Calculated properties

Na₂CuAlP₂ (space group Ibam, no. 72) by PBEsol, on the structure from r2SCAN+rVV10, of the electrons alone, at long wavelengths → refractive index calculated with the PBEsol functional 3.009, birefringence at the GGA-PBEsol level 0.550
LuAlO₃ (space group Pnma, no. 62) by PBEsol, on the structure from r2SCAN, of the electrons alone, at long wavelengths → refractive index calculated with the PBEsol functional 2.035, birefringence at the GGA-PBEsol level 0.041; vs measured: refractive index 1.94 (298 K, Ce-activated)